First-principles data

The Sc_Ti defect (next to 4 Pd and 4 Ti) in Ti2PdZn intermetallic (No. 216) (1/16 substitution) was studied in PET-OMat-S (machine-learned potential), where its substitutional energy equals -0.07 eV.